Simulation summary

- zinc mercury sulfide (ZnHg3S4) (space group P-43m, cubic): DFT-PBEsol energy of mixing from ZnS and HgS in the F-43m structure 12.94 meV/atom